Q: What does our DFT code (r2SCAN) give for B-doped Ge with a doping level of 10^20.12 cm⁻³ and a growth temperature of 600 °C (remark: an upper limit)?
A: The log10 of the compensating charge per cm³ is 12.

Task: estimate the VASP (PBEsol with hybrid band edges) result for WS2, doped with 10^20.54 cm⁻³ Ta, grown at 1100 °C with anion share 0.9 (remark: an upper limit).
Answer: log10 of the compensating charge per cm³ 12

Q: What does our DFT code (r2SCAN) give for a solid solution of 50% Si in Ge grown at 750 °C and containing 10^17.9 Ga dopant atoms per cm³ (remark: an upper limit)?
A: The log10 of the compensating charge per cm³ is 12.

Q: What does HSE (33% exact exchange) defect energies in mass action give for a crystal of GaAs with zinc doping of 10^18.1 per cm³, thermally annealed at 400 °C following 520 °C growth at anion share 0.6 under hydrogen at 10^−1 bar (remark: an upper limit)?
A: The log10 of the compensating charge per cm³ is 12.

Q: What does VASP (PBEsol with hybrid band edges) give for CuAlO$_2$ (dopant: Mg, doping density: 10^16/cm³, growth: 1100 °C at anion share 1 and Cu share 0.5)?
A: The log10 of the compensating charge per cm³ is 18.17 and the supersaturation is -1.28 eV.

Task: estimate the HSE (33% exact exchange) defect energies in mass action result for sodium-doped SnSe with a dopant concentration of 10^18.2 cm⁻³, grown at 310 °C and anion share 1 (remark: an upper limit).
Answer: log10 of the compensating charge per cm³ 12

Task: estimate the VASP (PBEsol) result for Si, doped with 10^16.2 cm⁻³ Ga, grown at 450 °C (remark: an upper limit).
Answer: log10 of the compensating charge per cm³ 12

Q: What does VASP (PBEsol) give for antimony-doped MoTe$_2$ with a dopant concentration of 10^18.5 cm⁻³, grown at 650 °C and anion share 0 (remark: an upper limit)?
A: The log10 of the compensating charge per cm³ is 12.

Q: What does VASP (PBEsol) give for silicon doped with 10^20.12 boron atoms/cm³ and 10^19.1 tin atoms/cm³ at a growth temperature of 800 °C (remark: an upper limit)?
A: The log10 of the compensating charge per cm³ is 12.

Q: What does our DFT code (r2SCAN) give for a crystal of WSe$_2$ with niobium doping of 10^17.1 per cm³, thermally annealed at 425 °C following 1000 °C growth at anion share 0.3 under hydrogen at 10^−3.5 bar (remark: an upper limit)?
A: The log10 of the compensating charge per cm³ is 12.

Q: What does VASP (PBEsol) give for diamond (C), doped with 10^19.05 cm⁻³ B, grown at 1700 °C (remark: an upper limit)?
A: The log10 of the compensating charge per cm³ is 12.

Q: What does HSE06 defect energies in mass-action equilibrium give for sodium-doped Cu$_2$O with a dopant concentration of 10^16 cm⁻³, grown at 640 °C and anion share 0.8 (remark: an upper limit)?
A: The log10 of the compensating charge per cm³ is 12.